hydroxylated α-cristobalite SiO2(101) (single silanols, 4.9 OH/nm²), surface O atom (bonded to H and Si, and to Ga of the adsorbate; donating an H bond to O; 0.1 Å below the adsorbate-free surface's top heavy atom) beside the adsorbed product of the step O-Ga(NMe2)2* + H → O-Ga(NMe2)(NMeCH2)* + H2 (earlier: Ga(NMe2)3 monomer binds at O-H and loses NMe2 as HNMe2), coverage 0.61 per nm²
functional: r²SCAN on r²SCAN+rVV10 geometries
remark: the product may have lower forms
ground-state QTAIM charge of O: -1.46 e
final-state partial charge on O from Bader analysis, including the charge of the core hole: -0.93 e

hydroxylated (-111) surface of monoclinic HfO2 with 2.3 terminal OH/nm² and 2.3 bridging OH/nm², band of the Ru-O stretch of OH bonded to Hf and Ru (mixed with the bend of OH bonded to Hf and Ru; one mode per cell) at the reacting site after the step O-H* + Ru(EtCp)(dmpd) → O-Ru(EtCp)* + Hdmpd (dmpd = 2,4-dimethylpentadienyl), 1.3 nm² cell
functional: DFT (PBEsol)
remark: such values missed their lab check in r2SCAN+rVV10; the product may have lower forms; less sure, as it couples to atoms that were held
wave number (harmonic): 493 cm⁻¹

(001)-oriented polar orthorhombic HfO2 (space group Pca2_1) between short-circuited nitrogen-terminated WN(0001) electrodes, 8 cation planes thick, NiAs-type WN strained to fit the film, abrupt single-domain model, polarization counted from cubic fluorite
functional: PBEsol with a finer k-mesh on r²SCAN+rVV10 geometries
remark: the same calculation in r2SCAN+rVV10 missed its lab check; the electrode is strained by up to 6.7%; an electrode reconstructed; includes any change in the interface's bonding
Φn(P away from electrode) − Φn(P toward electrode): -2.95 eV

amorphous In-Ga-Zn-O (In:Ga:Zn = 2:1:3), Zn atom (bonded to 5 O; 2.58 Å from the defect) at interstitial H (charge -1; as a hydroxyl; nearest metals In at 2.3 Å, In at 2.5 Å, Zn at 2.5 Å, Zn at 2.6 Å and Zn at 2.7 Å)
functional: DFT (r2SCAN)
remark: such values missed their lab check; a learned potential made the glass; metals trap two of the electrons, and in HSE06 such forms are almost never as stable as charge +1; the sign means little, as η is near 1
C_Q(⁶⁷Zn): 21.5 MHz
quadrupolar asymmetry: 0.92

aluminum nitride (AlN), defect pair of a Hf-for-Al substitution and an Y-for-Al substitution, charge +1
functional: DFT (r2SCAN)
remark: such values missed their lab check
initial-state N 1s core-level shift ΔEB with respect to the perfect crystal for the atom at 1.3 Å from the defect centre: 0.60 eV
initial-state N 1s core-level shift ΔEB with respect to the perfect crystal for the atom at 2.0 Å from the defect centre: 1.04 eV
N 1s ΔBE (initial state, defective minus perfect crystal, 2-atom average at 2.7 Å from the defect center): -0.03 eV
N 1s ΔBE (initial state, defective minus perfect crystal, 2-atom average at 3.1 Å from the defect center): 0.67 eV
initial-state N 1s core-level shift ΔEB with respect to the perfect crystal for the atom at 3.3 Å from the defect centre: 0.62 eV
initial-state N 1s core-level shift ΔEB with respect to the perfect crystal for the atom at 3.6 Å from the defect centre: 0.09 eV

atomic F adsorbed on Al/Cu-terminated η2-CuAl(001) (axes b < c < a)
functional: detailed balance with unit sticking on RPBE//rev-vdW-DF2
remark: the same calculation in rev-vdW-DF2 missed its lab check on binding energies
log10 k_des(200 °C) in s⁻¹: -42.7
log10 k_des(300 °C) in s⁻¹: -32.8
log10 k_des(400 °C) in s⁻¹: -25.8

Si(111) capped by a monolayer of Cl, one on each topmost Si, etch step (*Si)2SiCl2 + Cl(g) → (*Si)SiCl3 + *Si• (Cl• breaking the Si-Si back bond; once the site has reacted with 1 Cl2), 1.15 nm² cell
functional: r²SCAN+rVV10
remark: not checked against measurements; an adsorbed atom starts beneath the surface; includes the strain of a crowded layer; without the halogen atom's spin-orbit coupling
E_ads before reaction (negative = bound): -0.40 eV

amorphous In-Ga-Zn-O (In:Ga:Zn = 1:3:2), O atom (bonded to 1 In, 1 Ga and 1 Zn; 2.84 Å from the defect) at an O vacancy (charge 0; the missing O was bonded to 2 In, 1 Ga and 1 Zn; nearest metals In at 1.8 Å, Zn at 1.9 Å, In at 2.3 Å, Zn at 3.2 Å and Ga at 3.2 Å)
functional: LAK on r²SCAN geometries
remark: such values missed their lab check; a learned potential made the glass; includes a lasting rearrangement of the glass
NQCC C_Q for ¹⁷O: 3.53 MHz

In2O3 with an amorphous structure, In atom (bonded to 6 O; 2.72 Å from the defect) at interstitial H (charge -1; as a hydroxyl; nearest metals In at 2.5 Å, In at 2.7 Å, In at 2.9 Å, In at 2.9 Å and In at 3.1 Å)
functional: LAK on r²SCAN geometries
remark: such values missed their lab check, which had only other elements; a learned potential made the glass; the structure isn't a minimum in HSE06; it may ionize in a larger cell; metals trap two of the electrons, and in HSE06 such forms are almost never as stable as charge +1
¹¹⁵In NMR quadrupolar coupling parameter C_Q: -207 MHz

quartz-type germanium oxide, Ti-for-Ge substitution, charge +1, spin 1/2, about C1 symmetry, nucleus: Ge with 4 O at 1.73 to 1.75 Å, 3.64 Å from the atom with the most spin
functional: PBEsol on HSE06 geometries
remark: a lower, rearranged state exists; the isotropic part lacks core polarization
isotropic ⁷³Ge hyperfine constant: 1.31 MHz
anisotropic ⁷³Ge hyperfine coupling constant b (A∥ = a + 2b): -0.06 MHz

GaP (F-43m) at 6.25% Mg occupancy of the Ga site (1.5×10²¹ Mg atoms per cm³), periodic array of neutral dopants, at the undoped r2SCAN lattice, no spin-orbit coupling
functional: HSE06 on r²SCAN geometries
remark: not checked against measurements
band velocity at EF normalised to the undoped value after correction for band folding by the dopant array: 0.93
retained spectral weight (unfolded band, Fermi surface): 86 %
Mg band character at EF: 1.2 %
host band weight on the substitution site before doping (at the Fermi surface): 1.8 %

amorphous In-Ga-Zn-O (In:Ga:Zn = 4:1:1), O atom (bonded to 3 In; 3.58 Å from the defect) at an O vacancy (charge +2; the missing O was bonded to 4 In; nearest metals In at 2.2 Å, In at 2.4 Å, In at 2.5 Å, In at 2.7 Å and In at 3.6 Å)
functional: LAK on r²SCAN geometries
remark: such values missed their lab check; a learned potential made the glass
NQCC C_Q for ¹⁷O: 3.69 MHz

indium(III) phosphide (InP), defect pair of a N-for-P substitution and the P vacancy, charge +1, atom: In with 1 N at 2.18 Å and 2 P at 2.53 to 2.54 Å, 2.2 Å from the defect
functional: DFT (r2SCAN)
In Bader charge q (ground state): 0.92 e
change in In Bader charge relative to the perfect crystal: 0.10 e

homogeneous gas reaction BCl3 + SiHCl → BCl2SiHCl2 (bond insertion)
functional: ωB97X-D3(BJ)
net atomic charge of B in the product from Hirshfeld population analysis: 0.06 e
net atomic charge of Si in the product from Hirshfeld population analysis: 0.27 e

C54-TiSi2(001), restructured from the clean surface, after adsorbing 3.8 F per nm², removal of one surface atom as TiF(g), 1.57 nm² cell
functional: r²SCAN+rVV10
remark: not checked against measurements; a rebuilt layer, which a real surface needn't reach; an upper bound
minimum removal energy over the sites sampled, any ligands coming from the surface: 5.75 eV

gaseous BMe2(OPh), name: dimethyl(phenoxy)borane
functional: binary-encounter-Bethe (BEB) theory on G0W0 levels//ωB97X-D3(BJ)
remark: not checked against measurements
70 eV total electron ionisation (EI) cross-section: 23.5 Å²
100 eV total electron ionisation (EI) cross-section: 22.9 Å²
200 eV total electron ionisation (EI) cross-section: 18.2 Å²
500 eV total electron ionisation (EI) cross-section: 10.7 Å²
1000 eV total electron ionisation (EI) cross-section: 6.48 Å²

W-site Al at the commensurate WSi2(110)/TaN(0001) heterointerface, with tetragonal WSi2 and Ta-terminated TaN of WC type, one solute atom per 0.71 nm², matched at 4:9 surface cells, rotated by 0.2°, TaN strained by 3.1% and 2.3%
functional: DFT (r2SCAN)
remark: not checked against measurements; an idealized interface, with no sites tried inside the TaN; the host has moments that may be an artifact; the conductor would break within itself first
energy of segregation to the TaN free surface created by fracture, from a substitutional site in bulk WSi2 (negative if exothermic): -2.93 eV

the transition state of the gas-phase reaction Hf(CH3O)(MeCp)2(CH3) + B(OH)(OSiH3)2 → Hf(OB(OSiH3)2)(CH3O)(MeCp)2 + CH4, singlet path; second reactant: a molecular model of boron's hydroxyl; surface modeled: silica
functional: ωB97X-D3(BJ)
remark: another of the model's groups binds in the highest saddle, which may lie too low
interatomic distance R(Hf-C) of the cleaving bond: 2.49 Å
Mayer bond order of the breaking Hf–C bond: 0.77
interatomic distance R(H-O) of the cleaving bond: 1.16 Å
Mayer bond order of the breaking H–O bond: 0.43
r(Hf–O) for the bond being formed: 2.13 Å
Mayer's bond order for the nascent hafnium-oxygen bond: 0.67

(100) AgCl surface, reaction Ag* + Cl* + H(Me2amd)(g) → Ag(Me2amd)* + HCl(g) (Me2amd = N,N'-dimethylacetamidinate) at a top Ag atom (originally bonded to 4 Cl), 1.81 nm² cell
functional: HSE06-D3(BJ)//r²SCAN+rVV10
remark: not checked against measurements; the whole slab distorted, so it may not be the real surface
reaction energy of the ligand uptake step: 0.71 eV

reaction CpNi(NO)(g) + HCOOH(g) → Ni(HCOO)(NO)(g) + C5H6(g)
functional: ωB97M-V//ωB97X-D3(BJ)
remark: spin-contaminated
Eckart-barrier tunneling enhancement factor at the highest saddle point at 100 °C: 2.4
Eckart-barrier tunneling enhancement factor at the highest saddle point at 200 °C: 1.7
Eckart-barrier tunneling enhancement factor at the highest saddle point at 300 °C: 1.5
Eckart-barrier tunneling enhancement factor at the highest saddle point at 400 °C: 1.3

bare rutile SnO2(110), band of the Sn-O stretch of O bonded to Mo and two Sn (3 modes per cell) at the reacting site after the step MoO2Cl2 → MoO2Cl* + Cl*, 1.3 nm² cell
functional: rev-vdW-DF2
remark: the product may have lower forms
⟨d⟩ of the stretching bonds: 2.135 Å

bare W(110) surface, I atom (bonded to C, and to 2 W of the surface) of intact adsorbed EtI, coverage 0.88 per nm²
functional: RPBE ΔSCF on r²SCAN+rVV10 geometries
remark: not checked against measurements; at best metastable, as a reacted form is lower
core-level I 3d5/2 binding-energy shift (relative to I bonded to C in gaseous EtI, after adding the adsorbate-free surface's work function): -0.86 eV

reaction Zr(CH3O)(MeCp)2(CH3)* → Zr(CH3O)(MeCp)(CH3)* + (MeCp)* on Si-terminated ZrSi2(021) (axes c < a < b)
functional: RPBE//rev-vdW-DF2
remark: the saddle is mainly another motion than the bond's breaking
reaction barrier measured from the adsorbed reactant: 2.52 eV
ETS relative to the gas-phase reactant: 2.58 eV

unmodified RuAl (110) surface, ordered monolayer of the thiol C12H26S (R-SH → RS* + ½ H2, R = dodecyl), 3.19 molecules per nm², 2 per cell
functional: rev-vdW-DF2
remark: this kind of calculation missed its lab check; r2SCAN+rVV10's magnetism here may be an artefact
film thickness from the topmost atom of the uncoated substrate to the topmost atom of the monolayer, ignoring hydrogen: 10.8 Å